| crystal | space group | functional | remark | energy of mixing from CuInO2 and CuScO2 in the R-3m structure [meV/atom] |
|---|---|---|---|---|
| In₂ScCu₃O₆ | No. 12 | HSE06 | doubtful: it includes the strain energy of another functional's geometry | 17.70 |